{"formula": "rock-salt lithium chloride", "case": "+2.4% biaxial strain parallel to (001)", "xc": "HSE06@PBE", "computed smallest direct gap [eV]": 7.633, "measured": "unstrained LiCl (rock salt, Fm-3m): band gap = 9.4 eV (mostly low-temperature values)"}